DFT results

| Crystal | Symmetry | Case | Functional | Remark | Result |
|---|---|---|---|---|---|
| ordered Cs₀.₅Li₀.₅Cl | P4/nmm | - | DFT-r2SCAN | - | density 3.082 g/cm³; mean distance to the nearest neighbour 2.678 Å; lattice constant a 4.900 Å; lattice constant c 9.458 Å; mean distance from the Li site to its 5 nearest neighbours 2.522 Å |
| Mn-Cu-Al compound MnCu₂Al₃ | Cmmm | - | DFT-PBEsol | - | volume 12.6 Å³ per atom |
| strontium gold copper silicide SrAuCuSi₂ | I-4m2 | +0.8% uniaxial strain along [001] | optB88-vdW | - | volume 19.0 Å³ per atom |
| marcasite-type FeSe2 | Pnnm | - | DFT-r2SCAN | - | calculated smallest direct gap 1.319 eV |
| ordered YGa₀.₅Al₀.₅N₂ | I-4 | - | SCAN | - | volume 13.0 Å³ per atom |
| Cs2Al2As2S | C2/m | - | mBJ | doubtful | mean electron effective mass 0.36 electron masses |
| Ti-Co-Zn compound TiCoZn | Cmcm | - | DFT-PBEsol | without LO-TO splitting | highest zone-center phonon frequency 307 cm⁻¹ |
| La3Fe6Si2Ge | C2/m | - | PET-OMat-S (machine-learned potential) | - | bulk modulus 92 GPa |